Calculated properties

| formula | case | theory | remark | result |
|---|---|---|---|---|
| CoSi$_{2}$(111) (bare, Si-Co-Si termination) | surface Co atom (bonded to 7 Si, and to C of the adsorbate; 0.2 Å below the adsorbate-free surface's top heavy atom; one of 2 alike) beside reacted Co2(CO)8 (split into 2 × C4CoO4 (on Co and Si)), surface concentration Γ = 0.91 nm⁻² | r2SCAN ΔSCF on r2SCAN+rVV10 geometries | its lab check passed, but had no case like this; other products may be lower | E$_{B}$(Co 2p3/2) − E$_{B}$(substrate Co 2p3/2) 0.35 eV; Co 2p3/2 BE shift from the substrate line (initial-state part only) 0.50 eV; relaxation contribution to the Co 2p3/2 chemical shift with respect to the substrate peak -0.15 eV |
| clean (0001) surface of cobalt | surface Co atom (bonded to 9 Co, and to S of the adsorbate; 0.1 Å above the adsorbate-free surface's top heavy atom; one of 2 alike) beside intact adsorbed EtSH, surface concentration Γ = 1.19 nm⁻² | RPBE ΔSCF on r2SCAN+rVV10 geometries | its lab check passed, but had no case like this; at best metastable, as a reacted form is lower; about the mean of a spin-split line | E$_{B}$(Co 2p3/2) − E$_{B}$(substrate Co 2p3/2) -0.09 eV |